First-principles data

Formula & Space group & System & Theory & Remark & Result \\
\hline
Si0.5Ge0.5(100) bearing OH at the Si end and H at the Ge end of each dimer, zigzagging along the dimer row & - & gain peak (mostly the O-H stretch of OH bonded to Si) in the infrared difference spectrum (after less before, reacting groups only, field normal to the surface, 20 cm-1 line width) of the step O-H* + Hf(NMe2)4 → O-Hf(NMe2)3* + HNMe2, cell area 1.2 nm² & r2SCAN+rVV10 & not checked against measurements; one random arrangement of the alloy; the product may have lower forms & increase in infrared intensity per cell (equivalent single line of the same height) 5.4 km/mol \\
wurtzite AlN & P63mc & Sc on Al's site next to a vacancy of N, charge -1, spin 1, about Cs symmetry, nucleus: N with 4 Al at 1.87 to 1.93 Å, 3.56 Å from the atom with the most spin, mean of 4 alike & r2SCAN on HSE06 geometries & - & C_Q(¹⁴N) -0.16 MHz; net unpaired spin inside the atomic Voronoi polyhedron 0.058 electrons \\
amorphous In-Ga oxide (In:Ga = 1:1) & - & In atom (bonded to 5 O; 3.35 Å from the defect) at an O vacancy with one H 3.7 Å away (charge -1; as H on metal; the missing O was bonded to 1 In and 2 Ga; the metals nearest to the vacant site are In at 1.5 Å, In at 2.0 Å, In at 2.4 Å, In at 3.3 Å and Ga at 3.3 Å) & r2SCAN & such values missed their lab check, which had only other elements; a learned potential made the glass; it may ionize in a larger cell; metals trap two of the electrons, and in HSE06 such forms are almost never as stable as charge +1 & QCC C_Q for In-115 -98 MHz; quadrupole asymmetry parameter η 0.49 \\
V_O defect in the vicinity of the interface between Al2O3 and the As-terminated (001) surface of In0.5Ga0.5As & - & 1.8 Å into the amorphous Al2O3 from interface 1, the upper As-terminated (001) face of In0.5Ga0.5As against Al2O3, total charge +2, reaction: H in the O vacancy + H on a nearby anion → the vacancy + H2 & HSE06 + transition-state theory with a kT/h prefactor & one path at one site in one model; the H2 is bound to the site; the reactants have a lower arrangement; not checked against measurements & log10 of the ZPE-corrected forward rate constant in s⁻¹ at 125 °C 7.1; log10 of the ZPE-corrected forward rate constant in s⁻¹ at 400 °C 9.7 \\
amorphous gallium-zinc oxide (1:1 Ga:Zn) & - & O atom (bonded to 1 Ga and 2 Zn; 3.89 Å from the defect) at an O vacancy holding two H (charge +2; as one H on metal and a hydroxyl; the missing O was bonded to 2 Ga and 1 Zn; nearest metals Ga at 1.9 Å, Ga at 1.9 Å, Ga at 3.5 Å, Zn at 3.8 Å and Ga at 3.8 Å) & r2SCAN & such values missed their lab check; a learned potential made the glass; includes a lasting rearrangement of the glass & electric quadrupole coupling constant C_Q of the O-17 nucleus 5.71 MHz; quadrupole asymmetry parameter η 0.63 \\
H* on Al-terminated Al3Ta(110) with I preadsorbed at a coverage of 5.7 nm⁻² & - & surface cell area 1.4 nm² & rev-vdW-DF2 & this method missed its lab check on clean surfaces & formation energy relative to H2(g) -0.42 eV; change in E_ads with respect to the pristine surface (positive = less strongly bound) -0.48 eV \\
3C-silicon carbide & - & nearest-neighbor C_Si–O_C pair, 3C polytype, charge +1, spin 1/2, about C3v symmetry, nucleus: C with 4 Si at 1.88 to 1.89 Å, 5.13 Å from the atom with the most spin & HSE06 & - & ¹³C Fermi contact term a 7.80 MHz; dipolar ¹³C hyperfine coupling constant T (A∥ = a_iso + 2T) 0.13 MHz; net unpaired spin inside the atomic Voronoi polyhedron 0.002 electrons; spin-up minus spin-down s occupation in the atom's PAW sphere 0.001 electrons; p-projected spin magnetization within the atom's PAW sphere 0.001 electrons \\
WSSe bilayer on the AbA BcB-to-AbA CaC sliding path, upper layer S-W-Se and lower layer Se-W-S (bottom to top) & - & strain: -2% biaxial, stacking order: bottom → top, anions: uppercase & optB86b-vdW & the same calculation in r2SCAN+rVV10 missed its lab check; sensitive to the choice of valence shells & shear DW width (FK model) 4.48 nm \\
elementary step CH3CH2OH* → CH3CH2O* + H* on CH2CHCH2-covered Ir(111) with 2.9 preadsorbed CH2CHCH2 per nm² & - & surface cell area 1.03 nm² & RPBE//rev-vdW-DF2 & the layer rearranges into a higher form than its reference, and a lower one may exist & E_a,rev (from separately adsorbed products) 0.50 eV \\
wurtzite ZnO with Cd on 8.33% of the cation sites & - & (0001) film at +3% biaxial strain, one quasi-random Zn44Cd4O48 cell, single domain & r2SCAN & the same calculation in r2SCAN+rVV10 missed its lab check & out-of-plane d33,f of a substrate-clamped film 12.20 pm/V \\
zinc blende gallium phosphide & F-43m, #216 & nearest-neighbor Mg_Ga–V_P pair, charge -3, spin 1/2, about Cs symmetry, nucleus: Mg with 3 P at 2.59 to 2.64 Å and 3 Ga at 2.80 to 2.95 Å, part of the defect, 2.94 Å from the atom with the most spin & DD-PBE0 on HSE06 geometries & - & e²qQ/h for ²⁵Mg -2.73 MHz; net unpaired spin inside the atomic Voronoi polyhedron 0.065 electrons \\
ordered Ga0.25Al0.75P & P-43m, #215 & Se_P defect, ordered alloy, chemical potentials referenced to the elemental phases & rev-vdW-DF2 with HSE06 band edges & not checked against measurements & defect formation energy with E_F halfway between the VBM and CBM -0.19 eV; q minimizing the formation energy E_f(q) at E_F = E_g/2 above the VBM 1 e \\